Computed values

Task: estimate the r2SCAN result for NbTiBiO6 [No. 1].
Answer: formation enthalpy -2.63 eV/atom

Q: What does r2SCAN give for a (1 2 0)-oriented surface of Ga5Au3Dy2 [No. 72]?
A: The surface energy γ is 1.03 J m⁻².

Q: What does r2SCAN give for a (1 0 3)-oriented surface of Pd2Ti [No. 139]?
A: The workfunction is 4.38 eV.

Q: What does r2SCAN give for InRh3Ho2 [No. 164]?
A: The cell volume per atom is 18.3 Å³ per atom.